First-principles data

DyUSe4 (C2/m) by r2SCAN+rVV10 -> dNN(U–Se) 2.72 Å, dNN(Dy–Se) 2.85 Å
Nb9Ni4Si (I4/mcm, #140) by r²SCAN -> distance between nearest niobium atoms 2.51 Å, distance between nearest nickel atoms 2.51 Å, distance between nearest silicon atoms 2.51 Å